First-principles data

Within r2SCAN shifted to the HSE06 gap, CaAlF5 (P21/c) is found to have a photon energy at which the direct absorption coefficient reaches 1 μm⁻¹ of 10.15 eV, a computed optical absorption onset relative to Eg of 0.51 eV, a photon energy at which the direct absorption coefficient reaches 10 μm⁻¹ of 10.88 eV, a direct contribution to the absorption coefficient at 589 nm of 0.00 per μm and an ideal solar conversion efficiency of a 0.5 micron thick PV cell without phonon-assisted absorption of 0.0 %.

Within r2SCAN+U shifted to the HSE06 gap, monoclinic BaCeCl5 (No. 15) is found to have a photon energy at which the direct absorption coefficient reaches 1 μm⁻¹ of 6.06 eV, a computed optical absorption onset relative to Eg of 1.45 eV, a photon energy at which the direct absorption coefficient reaches 10 μm⁻¹ of 7.20 eV, a direct contribution to the absorption coefficient at 589 nm of 0.00 per μm and an ideal solar conversion efficiency of a 0.5 micron thick PV cell without phonon-assisted absorption of 0.0 %.